| formula | symmetry | case | functional | remark | result | experiment |
|---|---|---|---|---|---|---|
| monoclinic CaGa₄O₇ | C2/c, No. 15 | substitutional copper impurity at the gallium site (site 2 of 2), 1 in 8 | vdW-DF2 | - | cell spin magnetic moment 2 μB; maximum local spin moment 0.875 μB | - |
| hexagonal ZrCuSn | P-6m2, No. 187 | - | r²SCAN | - | average volume per atom 19 A^3/atom | - |
| (11-20) trigonal BaRhBiO₆ surface | P312, No. 149 | 5.4 Å film | GGA-PBEsol | - | calculated energy band gap 0.4 eV | - |
| monoclinic aluminum niobate | C2/c, No. 15 | - | HSE | - | a-axis lattice constant 6.269 Å; cell length b 10.10 Å; c-axis length 4.685 Å; crystallographic density D_x 5.437 g/cm^3; average nearest-neighbour interatomic distance 1.842 Å; angle between the a and c axes of the conventional cell 130.8 ° | - |
| (100) tetragonal Sr₂MnO₃F surface | P4/nmm, No. 129 | 5.7 Å film | r²SCAN | not the ground state | electronic DOS in a window of about ±0.2 eV centered on the Fermi energy 0.106 states/eV per atom; degree of spin polarisation around E_F 100 %; maximum local spin moment 3.418 μB | - |
| BaAuZnIn | R3m | (11-20) surface, 9.1 Å film | GGA-PBEsol | - | surface energy per unit area 0.7 J m-2 | - |
| monoclinic Tl₄ZrTe₄ | C2/m, No. 12 | neutral oxygen interstitial, 27-atom cell, from the pure elements | r²SCAN | - | energy of formation -2.0 eV | - |
| thortveitite-type scandium disilicate | - | substitutional selenium impurity at the scandium site, 1 in 8 | GGA-PBEsol | - | a-axis lattice constant 6.559 Å; cell length b 8.499 Å; c-axis length 4.673 Å; average distance from the dopant site to its 6 nearest neighbors 2.273 Å; lattice volume change on a per-atom basis 0.609 % | - |
| (100) tetragonal V₃B₂ surface | P4/mbm, No. 127 | 8.5 Å film | GGA-PBEsol | - | surface energy per unit area 4.3 J m-2 | - |
| monoclinic ScSb₃Se₃Te₃ | Cm, No. 8 | substitutional bismuth impurity at the antimony site (site 2 of 3), 1 in 9 | r2SCAN+D3(BJ) | - | a-axis lattice constant 7.127 Å; cell length b 4.116 Å; c-axis length 20.13 Å; average distance from the dopant site to its 6 nearest neighbors 3.032 Å; lattice volume change on a per-atom basis 0.637 % | - |
| Sr2ScRuO6 | C2/m | neutral Sc-on-Sr antisite, 30-atom cell | r²SCAN | not the ground state | average outward displacement of the defect's nearest neighbors -0.065 Å; largest displacement magnitude among host-lattice atoms 0.479 Å | - |
| orthorhombic Ta₃Al | Cmcm, No. 63 | - | r²SCAN | - | calculated energy band gap 0.0 eV | Ta3Al (phase not stated): band gap 0 eV (metallic, no gap) |
| (100) orthorhombic ScAgSe₂ surface | P2₁2₁2₁, No. 19 | 9.9 Å film | r²SCAN | - | electron affinity χ 4.3 eV | - |
| (100) tetragonal YIr₂GaSi surface | P4/nmm, No. 129 | 6.1 Å film | r²SCAN | - | electron work function 4.3 eV | - |
| (0001) hexagonal hafnium digermanide surface | P6₂22, No. 180 | 16.3 Å film | LDA | - | electron work function 4.1 eV | - |
| (11-20) hexagonal ZrAgAl surface | P6₃/mmc, No. 194 | 4.5 Å film | GGA-PBEsol | - | electronic DOS in a window of about ±0.2 eV centered on the Fermi energy 1.035 states/eV per atom | - |